First-principles data

Calculations on half-Heusler MgCuSb (F-43m) (r2SCAN structure) with HSE06 + Boltzmann transport with a constant mean free path (remark: the same calculation in r2SCAN missed its lab check) yield a single-band carrier concentration at 295 K from the absolute value of the mean RH of 1.17 ×10²² cm⁻³ and a Hall mobility μH at 295 K per nanometer of mean free path of 0.812 cm²/(V s). With PBEsol + Boltzmann transport, we obtain for ZrCo2Si2 (I4/mmm) (remark: the same calculation in r2SCAN missed its lab check) a ρa(673 K), phonon-limited of 44.6 micro-ohm cm, a ρph along the c axis at 673 K of 18.5 micro-ohm cm and a direction-averaged phonon-limited resistivity at 673 K of 30.4 micro-ohm cm. Calculations on a surface Co atom (bonded to H and 7 Si; 0.6 Å below the adsorbate-free surface's top heavy atom) beside reacted SiH3(NiPr2) (split into C6H16NSi (on Co and Si) and H (on Co and Si)) on adsorbate-free CoSi₂(111) cut to expose an intact Si-Co-Si sandwich layer (0.91 nm⁻² coverage) with r2SCAN ΔSCF on r2SCAN+rVV10 geometries (remark: its lab check passed, but had no case like this; other products may be lower) yield a Co 2p3/2 binding energy shift relative to the substrate peak of -0.06 eV, an initial-state term of ΔEB(Co 2p3/2) relative to the substrate line of 0.07 eV and a final-state contribution to the Co 2p3/2 core-level shift relative to the substrate peak of -0.13 eV. Calculations on the reaction Mo(NH2)I3* + H* → Mo(NH2)I2* + HI* on Mo/N-terminated β-Mo2N(001) with r2SCAN+rVV10//rev-vdW-DF2 (remark: this method puts whole depositions too far uphill; the program warned about an electronic state; close to its periodic image, so may depend on the cell's size) yield a reaction energy relative to isolated adsorbed species, without coadsorbate interactions of 2.03 eV. With ωB97X-D3(BJ), we obtain for gaseous Si(OMe)3(StBu)⁺ (doublet, cation of: (tert-butanethiolato)trimethoxysilane) a Si Hirshfeld charge of 0.55 e, a Hirshfeld charge on each methoxy ligand of -0.04 e, a Hirshfeld charge on the tert-butanethiolato ligand of 0.57 e, a spin population (Hirshfeld) of the silicon atom of 0.03, a Hirshfeld spin population per methoxide ligand of 0.02 and a Hirshfeld spin population on the tert-butanethiolato ligand of 0.93. Calculations on the gas-phase reaction Rh(allyl)(cod) + NH3 → Rh(NH2)(cod) + propene (cod: 1,5-cyclooctadiene) with ωB97M-V//PBE0-D3(BJ) (remark: not checked against measurements; the saddle lies below the separated products; the barrier from the reactants' complex may be much higher) yield a Δ‡H (one step, 298 K, from separated reactants) of 80.9 kJ/mol, a ΔG^‡ at 298 K, 1 bar for one step, referenced to isolated reactants of 128 kJ/mol, a ΔG^‡ at 500 K, 1 bar for one step, referenced to isolated reactants of 160 kJ/mol and a ΔG^‡ at 700 K, 1 bar for one step, referenced to isolated reactants of 192 kJ/mol. Calculations on Zn on Si's site in diamond cubic Si (Fd-3m) (charge 0, spin 1, about C3v symmetry, nucleus: Si with 4 Si at 2.35 to 2.37 Å, 3.84 Å from the atom with the most spin, mean of 6 alike) with r2SCAN on HSE06 geometries (remark: the ground state is unsure; sensitive to the k-mesh) yield a spin density integrated over the atom's Voronoi cell of 0.034 electrons. Calculations on wurtzite Al₀.₇₅Sc₀.₂₅N co-doped with Zn (8.33% of cation sites) and Hf (8.33% of cation sites) (relaxed lattice parameters and positions (zero stress), one Al₂₈Sc₁₂Hf₄Zn₄N₄₈ SQS, no configurational averaging) with r2SCAN meta-GGA (remark: the same calculation in r2SCAN+rVV10 missed its lab check) yield a high-frequency relative permittivity ε∞ perpendicular to c of 5.17 and an ε∞ parallel to c of 5.46.